LDA predicts that ScB3N4 (Pmm2, #25) has a mean density of states in a window of roughly ±0.2 eV centred on E_F of 0.181 states/eV per atom.
TPSS gives HfNbCN (R3m) (-1.5% uniaxial strain along [1-100]) a mean density of states in a window of roughly ±0.2 eV centred on E_F of 0.328 states/eV per atom and a ⟨v_F⟩ of 6.729 10⁵ m/s.
r2SCAN predicts that Pt3Co3Mn2 (Pmm2, #25) (remark: doubtful: it relaxed to a cell whose proportions differ from the given one's by over 8%) has a mean density of states in a window of roughly ±0.2 eV centred on E_F of 0.544 states/eV per atom, a spin polarisation near the Fermi level of -40.85 % and a maximum local spin moment of 3.838 μB.
PBE+D3(BJ) predicts that MoTaAs2I2 (Cm, #8) (-1% uniaxial deformation along [010]) (remark: doubtful) has a mean density of states in a window of roughly ±0.2 eV centred on E_F of 0.389 states/eV per atom.
LAK predicts that BaSrCrBiO6 (F-43m) has a mean density of states in a window of roughly ±0.2 eV centred on E_F of 0.638 states/eV per atom, a spin polarisation near the Fermi level of 86.61 % and a maximum local spin moment of 1.509 μB.
PBEsol gives Pb2Ga2ZrBa (Amm2, #38) a mean density of states in a window of roughly ±0.2 eV centred on E_F of 0.553 states/eV per atom.
PBE predicts that BiAuIn2 (F-43m, #216) (keeping the Li2AuBi lattice) has a mean density of states in a window of roughly ±0.2 eV centred on E_F of 0.401 states/eV per atom.
PBEsol gives NbTi4N5 (R-3m, #166) (under uniaxial strain of +1.6% in the [0001] direction, other dimensions fixed) a mean density of states in a window of roughly ±0.2 eV centred on E_F of 0.428 states/eV per atom, a strain energy per atom of 3.693 meV/atom and a uniaxial stress (tension positive) of 7.830 GPa.
PBE gives MoCrN2 (P-3m1, #164) ((0001) biaxial strain, ε = +2.4%) (remark: doubtful) a mean density of states in a window of roughly ±0.2 eV centred on E_F of 0.729 states/eV per atom, a ⟨v_F⟩ of 3.987 10⁵ m/s, a strain energy per atom of 20.12 meV/atom and a half-trace of the in-plane stress tensor (compression negative) of 14.13 GPa.
TPSS gives Cr2ZrHf2N5 (R3m, #160) ((0001) biaxial strain, ε = +1%) a mean density of states in a window of roughly ±0.2 eV centred on E_F of 0.252 states/eV per atom, a spin polarisation near the Fermi level of -34.33 % and a maximum local spin moment of 2.439 μB.
PBE+D3(BJ) predicts that GaAlNSb (Pmm2) has a mean density of states in a window of roughly ±0.2 eV centred on E_F of 0.299 states/eV per atom and a ⟨v_F⟩ of 7.625 10⁵ m/s.
LDA predicts that MnP-type nickel monosilicide (shear strain of +3.38% between the [100] and [010] directions) has a mean density of states in a window of roughly ±0.2 eV centred on E_F of 0.291 states/eV per atom.
r2SCAN gives Pd6AlBBi (P-6, #174) (-1.2% uniaxial deformation along [0001]) a mean density of states in a window of roughly ±0.2 eV centred on E_F of 0.292 states/eV per atom, a strain energy per atom of 0.724 meV/atom and a uniaxial stress (tension positive) of -1.410 GPa.
PBEsol gives NbPSe (Immm, #71) a mean density of states in a window of roughly ±0.2 eV centred on E_F of 0.471 states/eV per atom.
RPBE gives PdRuSc (Imma, #74) a mean density of states in a window of roughly ±0.2 eV centred on E_F of 0.764 states/eV per atom.
PBE+D4 predicts that LiMg7 (P-6m2, #187) ((0001) biaxial strain, ε = -1.5%) has a mean density of states in a window of roughly ±0.2 eV centred on E_F of 0.389 states/eV per atom, a strain energy per atom of 2.677 meV/atom and a half-trace of the in-plane stress tensor (compression negative) of -1.263 GPa.